DFT results

Formula & Symmetry & Functional & Result \\
\hline
cesium barium scandium bromide (CsBaScBr6) & P-31c & r2SCAN+rVV10 & electrons per atom (filled shells, Cs 5p) 6.0; band centre from the valence band top (filled shells, Cs 5p) -6.29 eV; electrons per atom (filled shells, Ba 5p) 6.0; band centre from the valence band top (filled shells, Ba 5p) -11.04 eV; electrons per atom (filled shells, Sc 3d) 1.5; electrons per atom (filled shells, Br 4p) 5.6 \\
Nb3PSe3 & P6_3/m & r2SCAN & mean Bader basin volume (Nb) 13.9 Å³; mean Bader basin volume (P) 19.3 Å³; mean Bader basin volume (Se) 26.7 Å³ \\